Simulation summary

crystal  symmetry  system  method  result
Ag4 Cd2 Ge1 S8 Si1  Pm, no. 6  -2% equibiaxial strain in (001)  r2SCAN meta-GGA  mean electron mass 0.20 m_e
Ge1 Ni1 Si1 Zr2  C2/m, no. 12  (001) biaxial strain, ε∥ = +2.4%, ε⊥ = 0  DFT (PBEsol)  density of states within about 0.2 eV of the Fermi level 0.583 states/eV per atom; energy relative to the unstrained cell 20.27 meV/atom; mean in-plane stress, positive in tension 7.947 GPa
In4Se5S3  Cm  Cm order with 33% unlike pairs  DD-RSH-CAM  calculated band gap 1.2 eV
Ni3PdPt4Pb4  Cm  -  DFT-LDA  density of states within about 0.4 eV of the Fermi level 0.809 states/eV per atom